| compound | case | method | remark | result |
|---|---|---|---|---|
| 180° DW on (010) in o-HfO2 (Pca21) | with the tetragonal pattern reversed and the polar layers in register, which is locally Pbca, strained across the polar axis by -1.5% along a and 0% along b | HSE06 on r²SCAN+rVV10 geometries | not checked against measurements | DW energy -33.6 mJ/m²; barrier for the whole wall to move one step with oxygen crossing the cation plane 273.7 mJ/m² |
| 180° DW on (100) in o-ZrO2 (Pca21) | with the tetragonal pattern reversed and the polar layers in register, at -2% biaxial strain across the polar axis | DFT-PBEsol | not checked against measurements | DW energy 144.5 mJ/m²; barrier for the whole wall to move one step with oxygen crossing the cation plane 42.6 mJ/m²; ΔP across the wall, with O crossing the cation plane 129.4 μC/cm² |